First-principles data

crystal, symmetry, functional, mean atomic volume [Å3/atom]
Ca₂FN, #227, r2SCAN+D3(BJ), 15.0